Simulation summary

Within hybrid DFT (HSE06), an O vacancy near the SiO2/Si(001) interface (model 3) (a-SiO2 side, 5.6 Å from interface 1, site with 2 Si nearest neighbors) (remark: one site in one model; one charge is only metastable; not converged with the cell's size; this method missed its lab check; includes rebonding) is found to have a ΔQ = (Σ mi ΔR_i²)^½ between charge states +1 and 0 of 15.4 amu^½ Å.

Substitutional N on the O site in monoclinic hafnium oxide (oxygen site having 3 hafnium neighbours, mean distance 2.08 Å, excess of spin-up over spin-down worth 1 μB at charge +4 and 0 μB at charge +3, charge +3 relaxed to a metastable form) was studied in DD-r2SCAN (remark: it has rearranged away from the named sites; one charge is never the lowest (negative U); such values missed their lab check), where its PL FWHM (0 K, electron capture, initial charge +4) equals 0.52 eV.

An In atom (with a share of the trapped electrons; neighbours O at 2.10, 2.14, 2.27, 2.28 and 2.35 Å; nearest metal Ga at 3.02 Å; 2.06 Å from the defect) at an O vacancy (charge 0; the missing O was bonded to 2 In and 1 Ga; nearest metals In at 1.7 Å, In at 2.1 Å, Ga at 2.4 Å, Ga at 3.1 Å and Ga at 3.4 Å) in a-InGaZnO4 obtained at a quenching rate of 270 K ps⁻¹ was studied in LAK ΔSCF on r2SCAN geometries (remark: not checked against measurements; a learned potential made the glass; the structure isn't a minimum in HSE06), where its In 3d chemical shift in binding energy, referenced to the average of all In sites in the defect-free film equals -0.23 eV.

the aqueous conversion of [Zr(C2O4)(OH)2(H2O)3] (pentagonal bipyramidal, singlet, ligand bound by 2 carboxyl O) to [Zr(C2O4)(OH)2(H2O)4] (dodecahedral, singlet, ligand bound by 2 carboxyl O) (balanced by liquid water; ligand, in any protonation state: oxalate) was studied in ωB97M-V/SMD//B3LYP-D4 with no outer waters (remark: not checked against measurements), where its change in standard Gibbs free energy at 25 °C equals 19.7 kJ mol⁻¹.

Within DFT (r2SCAN), a free-standing 1.9 nm thick (110) film of RuAl in Pm-3m (9 atomic layers, with 7.9 O atoms/nm² adsorbed in an ordered layer on the top face, 300 K, current along [001], by projection on atomic spheres) (remark: magnetic here, unlike the bulk, perhaps spuriously; functionals differ widely on its moments) is found to have a ballistic conductance fraction on the O adatoms of 0.6 %, a relative contribution of atomic layer 1 from the top (aluminum and ruthenium) to the ballistic conductance of 10.7 %, a relative contribution of atomic layer 2 from the top (aluminum and ruthenium) to the ballistic conductance of 10.9 %, a relative contribution of atomic layer 3 from the top (aluminum and ruthenium) to the ballistic conductance of 8.8 %, a relative contribution of atomic layer 4 from the top (aluminum and ruthenium) to the ballistic conductance of 12.2 % and a relative contribution of atomic layer 5 from the top (aluminum and ruthenium) to the ballistic conductance of 11.6 %.

N2H4 adsorbed on Mo(110) already carrying 7.1 F adatoms per square nanometre (A = 1.12 nm²) was studied in rev-vdW-DF2 (remark: this method missed its lab check on clean surfaces; the layer rearranges into a higher form than its reference, and a lower one may exist), where its adsorbate binding energy (negative = attractive) equals -1.83 eV and its E_ads − E_ads(clean surface), positive if weaker equals -0.10 eV.

Within PBEsol on rescaled r2SCAN geometries, a free-standing 0.42 nm thick (110) film of RhAl in Pm-3m (2 atomic layers) is found to have a Fermi-level DOS per atom of 0.541 states/(eV atom).

Within DFT (r2SCAN), substitutional Mg on the Cu site in cuprite (cuprous oxide) is found to have a Bader charge on Mg for defect charge state q = +1 of 1.70 e.

Within optB88-vdW//rev-vdW-DF2, the reaction CHCHO* → C2H2* + O* on Rh(111) (remark: not checked against measurements) is found to have a ΔE of reaction with adsorbates at infinite separation of -0.23 eV.

Within HSE06 on r2SCAN geometries, an In atom (with a share of the trapped electrons; neighbours O at 2.07, 2.10 and 2.19 Å; nearest metal In at 2.98 Å; 1.69 Å from the defect) at an O vacancy (charge 0; the missing O was bonded to 4 In; nearest metals In at 1.7 Å, In at 1.9 Å, In at 2.4 Å, In at 2.7 Å and In at 3.5 Å) in amorphous In-Ga-Zn-O (In:Ga:Zn = 4:1:1) (remark: such values missed their lab check, which had only other elements; a learned potential made the glass; the sign means little, as η is near 1) is found to have a ¹¹⁵In C_Q of -239 MHz and a ηQ of 0.87.

The reaction YH2* + F* + H2(g) → YH3* + HF(g) at a top Y atom (originally bonded to 8 F) on (010) surface of YF3 (cell area 1.66 nm²) was studied in rev-vdW-DF2//r2SCAN+rVV10 (remark: not checked against measurements), where its ΔE_uptake of the ligand equals 2.36 eV.

Within B2GP-PLYP-D3(BJ)//ωB97X-D3(BJ), the gas-phase dissociation TaCl4(OSiMe3) → TaCl3(OSiMe3) + Cl (remark: not checked against measurements) is found to have a bond strength (BDE, 0 K) of 4.09 eV.

Within a collision-limit estimate on ωB97M(2)//PBE0-D3(BJ), the gas-phase reaction AlH2(CF3) → AlH(CF3) + H (remark: not checked against measurements) is found to have a log10 of an upper bound on the high-pressure rate constant in s⁻¹ at 200 °C of -22.8, a log10 of an upper bound on the high-pressure rate constant in s⁻¹ at 300 °C of -15.9 and a log10 of an upper bound on the high-pressure rate constant in s⁻¹ at 400 °C of -11.1.

the second intermediate in the aqueous cleavage of the Si-N bond of Si(NH2)(OH)2-N(SiH3)2 (a cluster model of silicon nitride) by water (3 further explicit waters, in pure water, associative path; at this point: adduct) was studied in ωB97M-V/SMD//B3LYP-D4, where its bond order (Wiberg) of the Si–N linkage to the departing fragment equals 0.40, its IAO partial charge of the central Si equals 1.83 e and its net atomic charge of the leaving N from IAO population analysis equals -1.13 e.

Within HSE06 on r2SCAN geometries, an O atom (bonded to 1 In, 1 Ga and 2 Zn; 2.18 Å from the defect) at interstitial H (charge -1; as a hydroxyl; nearest metals Zn at 2.4 Å, Zn at 2.5 Å, Zn at 2.8 Å, In at 2.9 Å and Ga at 2.9 Å) in amorphous In-Ga-Zn-O (In:Ga:Zn = 1:3:2) (remark: such values missed their lab check; a learned potential made the glass; metals trap two of the electrons, and in HSE06 such forms are almost never as stable as charge +1) is found to have an electric quadrupole coupling constant C_Q of the O-17 nucleus of 4.92 MHz.

Within rev-vdW-DF2, the reaction OBO* → BO* + O* on Ir(111) is found to have a r(B···O) of the scissile bond in the transition structure of 1.88 Å, a modulus of the imaginary harmonic frequency of the transition structure on a rigid slab of 414 cm-1, a q_Bader(ads) at the TS of -0.69 e and a ZPE difference between transition state and initial state of -0.05 eV.